Computed values

near-interface V_O, SiO$_2$ on Si-strained Si$_{0.5}$Ge$_{0.5}$(001), 5.7 Å into the amorphous SiO2 from interface 1, total charge 0, reaction: Si-Si + a free H atom → Si• + H-Si, or a bridge of H by r2SCAN (remark: one path at one site in one model; the start is hardly a minimum; not checked against measurements) => energy of the initial state relative to the neutral site alone and a free H atom -0.09 eV
zinc blende GaP, N–S defect pair (NP–SP), charge 0, spin 1/2, about Cs symmetry, nucleus: Ga with 1 N at 2.05 Å, 2 P at 2.43 to 2.44 Å and 1 S at 2.59 Å, with the most spin by r²SCAN on HSE06 geometries (remark: this charge is never the stable one; the isotropic part lacks core polarization; in a test radical the isotropic part was over 25% off the all-electron value) => isotropic ⁶⁹Ga hyperfine coupling a 2067 MHz, axial ⁶⁹Ga hyperfine coupling b (A∥ = a + 2b) 17.1 MHz
prereaction complex for gas-phase formation of Ti(NH$_2$)$_3$Br and HBr from Ti(NH$_2$)$_2$Br$_2$ and NH$_3$ by protonolysis, singlet state by ωB97X-D3(BJ) => entropy at 298 K and 1 bar relative to the separated reactants -151.9 J/(mol K), total Hirshfeld charge on the first reactant's atoms -0.23 e
gas-phase protolysis WH2Cp2 + CH3SH → WH(CH3S)Cp2 + H2 by PW6B95-D3(BJ)//ωB97X-D3(BJ) (remark: the same calculation in ωB97M-V missed its lab check on activation energies) => activation enthalpy at 298 K (from separated reactants, singlet path) 191.9 kJ/mol
monoclinic ZrO$_2$(-111) hydroxylated to 4.5 bridged OH groups/nm², N atom (in C4H12N2Zr; bonded to 2 C and Zr, and to Zr of the surface) of the adsorbed product of the step O-H* + O-Zr(NMe2)3* → (O)2Zr(NMe2)2* + HNMe2 (earlier: Zr(NMe2)4 binds at O-H and loses NMe2 as HNMe2), adsorption density 0.75 nm⁻² by HSE06 ΔSCF on r²SCAN+rVV10 geometries (remark: not checked against measurements; the product may have lower forms) => core-level N 1s binding-energy shift (relative to N bonded to 2 C and Zr in gaseous Zr(NMe2)4) -0.27 eV
clean Rh(111), Cl atom (bonded to Si, and to Rh of the surface; one of 2 alike) of intact adsorbed SiMe2Cl2, adsorption density 1.01 nm⁻² by RPBE ΔSCF on r²SCAN+rVV10 geometries (remark: its lab check passed, but had no case like this; at best metastable, as a reacted form is lower) => core-level Cl 2p3/2 binding energy (from the Fermi level, calibrated to one measured line) 200.09 eV
hydroxylated m-HfO$_2$(-111) with terminal and bridging OH coverages of 2.3 and 2.3 nm⁻², C atom (bonded to 3 H and C; one of 6 alike) of intact adsorbed W(NtBu)2(NMe2)2, adsorption density 0.57 nm⁻² by r²SCAN on r²SCAN+rVV10 geometries (remark: at best metastable, as a reacted form is lower) => Bader charge of C (ground state) 0.01 e, Bader charge of C (with the core hole, counting its charge) -1.09 e, adsorbate's gain of Bader electrons with the core hole (which overstates the charge transfer) 0.12, range of the initial-state C 1s shifts over the like atoms (highest less lowest) 0.28 eV
dissociation of adsorbed OC(O)CFO into adsorbed CFC(O)O and O on Ir(100) by r²SCAN+rVV10//rev-vdW-DF2 (remark: not checked against measurements) => reaction energy (each species adsorbed separately) -0.57 eV
[VO(H$_2$O)$_5$]²⁺ + C$_2$O$_4$²⁻ = [VO(C$_2$O$_4$)(H$_2$O)$_3$] + 2 H$_2$O (aqueous), ligand, in any protonation state: oxalate by PBE0-D3(BJ)/SMD//B3LYP-D4 with 12 explicit outer waters (remark: the same calculation in ωB97M-V/SMD missed its lab check; the method's mean absolute error on like measurements is 3.3 log units; a structure keeps a stray imaginary mode) => log10 of the binding constant at 25 °C 12.4
amorphous indium gallium zinc oxide with an atomic ratio of In:Ga:Zn = 1:2:1, Zn atom (neighbours O at 1.93, 1.95 and 1.96 Å; H at 1.68 Å; nearest metal Ga at 3.05 Å; 1.68 Å from the defect) at an O vacancy holding one H (charge -1; as H on metal; the missing O was bonded to 2 In, 1 Ga and 1 Zn; nearest metals Zn at 1.9 Å, In at 2.3 Å, In at 2.3 Å, Ga at 2.5 Å and In at 3.4 Å) by HSE06 on r²SCAN geometries (remark: such values missed their lab check; a learned potential made the glass; it may ionize in a larger cell; metals trap two of the electrons, and in HSE06 such forms are almost never as stable as charge +1) => quadrupole coupling C_Q of ⁶⁷Zn 7.8 MHz, field-gradient asymmetry η 0.84
clean Re(0001), ordered monolayer of the carboxylic acid C19H38O2 (R-COOH → RCOO* + ½ H2, R = octadecyl) by r²SCAN+rVV10 on rev-vdW-DF2 geometries (remark: not checked against measurements; a small difference, which magnifies errors) => reaction energy per added molecule (on going from 3.81 to 4.36 per nm², negative if favourable) -3.0 eV, reaction energy per added molecule (on going from 4.36 to 5.08 per nm², negative if favourable) -2.8 eV
cubic Pt (space group Fm-3m), (311) cleavage, cleaved between atomic layers spaced 1.19 Å apart by r2SCAN (remark: not checked against measurements; a lower, probably false magnetic state was set aside) => relaxed work of separation (both faces together, in the 1×1 cell) 3.97 J/m², rigid work of separation (both faces together, unrelaxed) 4.36 J/m², peak traction (in rigid separation) 27.3 GPa, opening at the peak traction 0.55 Å, rigid work of separation per broken bond 0.50 eV
Mn substituting for Ni at the (101) twin boundary in MnP-type NiSi, 1.98 solute atoms per nm² by LDA + Landauer transport (remark: the same calculation in r2SCAN missed its lab check on pure metals' clean boundaries; a lower structure may exist; the solute hardly binds there; the solute's site lies off the boundary plane; the functionals differ widely on the added resistance; what a magnetic solute adds depends strongly on the functional; may not be converged) => specific resistance added to the clean boundary's 0.28 fΩ m², specific resistance 1.86 fΩ m², mean electron reflection probability 54.2 %, Landauer conductance per area 0.2909 ×10¹⁵ S/m²
the aqueous cleavage of the W-O bond of WO2(OH)-OWO2OH (a cluster model of WO3) by water, no further explicit waters, etchant at 1 mol/L, hydrolysis by ωB97M-V/SMD//B3LYP-D4 (remark: this method missed its lab check; the change with temperature is unreliable; the metal has fewer neighbors than in many solids, so may react far more easily than its film; the metal may hold too few waters; ωB97M-V's barriers on metals are below measured ones; forms with a further bridge, which can be much lower, were left out) => Gibbs energy barrier at 80 °C (largest rise from the reactants or any minimum reached first) 31.1 kJ/mol, log10 of the Eyring rate per bond in s⁻¹ (80 °C, in pure water) 8.3, Gibbs energy barrier at 160 °C (largest rise from the reactants or any minimum reached first) 39.8 kJ/mol, log10 of the Eyring rate per bond in s⁻¹ (160 °C, in pure water) 8.2
indium gallium oxide (amorphous, 1 In per 5 Ga), Ga atom (bonded to 5 O; 3.85 Å from the defect) at interstitial H (charge -1; as H on metal; nearest metals Ga at 1.6 Å, In at 2.0 Å, In at 3.3 Å, Ga at 3.4 Å and Ga at 3.5 Å) by r2SCAN (remark: such values missed their lab check; a learned potential made the glass; usually not the lowest form at this charge) => quadrupole coupling C_Q of ⁷¹Ga 17.4 MHz, field-gradient asymmetry η 0.79
amorphous Ga-Zn oxide (Ga:Zn = 1:2), Zn atom (bonded to 4 O; 3.99 Å from the defect) at an O vacancy with one H 4.0 Å away (charge -1; as H on metal; the missing O was bonded to 1 Ga and 2 Zn; the metals nearest to the vacant site are Zn at 1.4 Å, Zn at 1.7 Å, Ga at 2.1 Å, Ga at 3.1 Å and Zn at 3.2 Å) by LAK on r²SCAN geometries (remark: such values missed their lab check; a learned potential made the glass; metals trap two of the electrons, and in HSE06 such forms are almost never as stable as charge +1) => quadrupole coupling C_Q of ⁶⁷Zn 22.7 MHz